Simulation summary

BaSrTaSnO6 in P4mm (1 + 1 superlattice) was studied in GGA-PBEsol, where its mean atomic volume equals 14 Å³ per atom.
Within HSE, a 2D sheet of In2TeSe (two monolayers in the same orientation, selenium above tellurium) (remark: doubtful) is found to have a VBM depth below vacuum of 5.5 eV.